Computed values

Q: What does HSE06 hybrid DFT give for O-vacancy defect near the interface of an amorphous Al2O3 film on amorphous In3GaZn2O8 (depth in a-Al2O3 = 2.2 Å, relative to interface 1) (remark: one site in one model; one charge is only metastable; a nearby site is lower; a lower state of another sort isn't counted; a lower structure may be missing; this method missed its lab check)?
A: The trap energy E_T − E_V for the +2/+1 transition, with respect to the a-In3GaZn2O8 valence band is 3.25 eV and the trap energy E_T − E_V for the +2/0 transition, with respect to the a-In3GaZn2O8 valence band is 2.92 eV.

Q: What does TASK give for an O vacancy with added NH near the interface of amorphous HfO2 on amorphous In3GaZn2O8 (depth in a-In3GaZn2O8 = 0.5 Å, relative to interface 1) (remark: one site in one model; the glass itself may hold the carrier; the passivant doesn't stay bonded at the defect; includes a wider rearrangement of the stack; the same calculation in HSE06 missed its lab check)?
A: The trap energy E_T − E_V for the +4/0 transition, with respect to the a-In3GaZn2O8 valence band is 0.15 eV.